Computed values

According to r2SCAN + Boltzmann transport with a constant mean free path, HgK (P$\bar{1}$) (r2SCAN-optimized geometry with lattice parameters a < b < c) (remark: this method missed its lab check; a component's sign depends on the scattering that is assumed; the bands' parts of the mean Hall coefficient nearly cancel, so unequal scattering could change even its sign; so anisotropic that a polycrystal's value can lie far from the mean) has a 295 K ordinary Hall coeff. (low field, avg. over directions, − for electrons, + for holes) of -2.71 ×10⁻¹⁰ m³/C.

According to rev-vdW-DF2, Rh(CH3C(O)CC(CH3)O)(acac) adsorbed on Al/Rh-terminated RhAl(110) (acac: acetylacetonate) has a shortest Rh–Al bond length between adsorbate and surface of 2.40 angstrom, a shortest bond between an Rh atom of the adsorbate and an Rh atom of the surface of 2.71 angstrom, a shortest O–Al bond length between adsorbate and surface of 1.87 angstrom, a shortest O–Rh bond length between adsorbate and surface of 2.32 angstrom, a shortest C–Rh bond length between adsorbate and surface of 2.13 angstrom and a longest C-C bond length in the adsorbate of 1.51 angstrom.

According to PBEsol + Landauer transport, Ti substituting for Co at the Σ11 (113)[1$\bar{1}$0] symmetric tilt grain boundary in fluorite CoSi$_2$ (number of solute atoms per unit GB area = 2.13 nm⁻²) (remark: the same calculation in r2SCAN missed its lab check on pure metals' clean boundaries; the solute changed the boundary's structure; may not be converged) has a segregation-induced change in GB specific resistance of 0.2 fΩ m², a Sharvin-corrected specific resistance of 2.08 fΩ m², a mean electron reflectance of 62.7 % and a Landauer conductance per unit cross-sectional area of 0.3021 ×10¹⁵ S/m².

At the r2SCAN level, an In atom (neighbours O at 2.10, 2.11, 2.13, 2.17 and 2.21 Å; nearest metal Zn at 3.16 Å; 5.15 Å from the defect) at an O vacancy holding one H (charge 0; as H on metal; the missing O was bonded to 1 In, 1 Ga and 1 Zn; nearest metals In at 1.9 Å, Zn at 2.0 Å, Ga at 2.3 Å, In at 2.8 Å and In at 3.5 Å) in amorphous InGaZnO4 (remark: a learned potential made the glass; it may ionize in a larger cell; this form is never the stable one in HSE06) shows a s-projected atomic spin population (PAW sphere) of 0.007 electrons, a spin-up minus spin-down p occupancy of the atom's PAW sphere of 0.001 electrons and a d spin density integrated over the atom's PAW sphere of 0.001 electrons.